- CuYSb₂ [No. 129], after r2SCAN structural relaxation: r2SCAN + Boltzmann transport with a constant mean free path (remark: not checked against measurements) transverse orbital magnetoresistance Δρ/ρ at Bλ = 100 T nm (averaged over three axes) 2.2 %, transverse orbital magnetoresistance Δρ/ρ at Bλ = 1000 T nm (averaged over three axes) 62 %, orbital Δρ_∥/ρ_0 averaged over three axes at Bℓ = 100 T·nm 1.5 %, orbital Δρ_∥/ρ_0 averaged over three axes at Bℓ = 1000 T·nm 28 %
- an isolated pair of neutral Fe and Cd atoms, lowest electronic state found, relative to the separate atoms: scalar-relativistic MP2 (remark: not checked against measurements; far from CCSD(T), as second order isn't enough) interatomic potential energy U(r) at r = 1.5 Å 16.94 eV